Calculated properties

[r²SCAN+U+rVV10] FeCa2O3Br (P4/nmm): distance to the next valence band of its spin = 0.00 eV
[r²SCAN + SOC] P2Se (Pm): valence spin splitting = 51 meV, conduction spin splitting = 13 meV
[DFT (r2SCAN)] PtSr2Ba (Cc): calculated band gap with spin-orbit coupling = 0.00 eV
[DFT (r2SCAN)] Ca3Ni2In5 (P4/mbm): unscreened plasma energy of free electrons = 3.75 eV, least unscreened plasma energy over polarisations = 3.24 eV, lowest plasmon = 12.02 eV, plasmonic quality −ε1/ε2 at 633 nm = 0.34, sunlight absorbed by an opaque piece = 37 %, daylight through a 10 nm film = 26 %
[DFT (r2SCAN)] BaAu3Sn (I4mm): formation energy = -0.6 eV per atom
[DFT (r2SCAN)] NdPrO2Cl2 (P4mm) (remark: 4f levels left out): energy above hull = 1 meV/atom, density = 5.69 g/cm³
[r²SCAN+rVV10] NpCe2Rb2S6 (C2/m): sizes of spin moments (with spin-orbit coupling, Ce) = 0.93 μB, sizes of spin moments (with spin-orbit coupling, Np) = 2.85 μB, net spin moment (with spin-orbit coupling) = 4.85 μB per formula unit
[DFT (r2SCAN)] OsBaH9 (P6_3/mmc), Mössbauer hyperfine parameters of 189Os: isomer shift against a source of ¹⁸⁹Ir (Os) = -0.73 mm/s